Calculated properties

When NaCd2AlS4 in I-42m (in the unit cell of NaMg2AlS4) is calculated with r2SCAN (remark: without LO-TO splitting), the top optical phonon is 473 cm-1.
When WC-type RuB ((10-10) biaxial strain, ε_∥ = +2%, ε_⊥ = 0) is calculated with PBEsol (remark: without LO-TO splitting), the top optical phonon is 516 cm-1.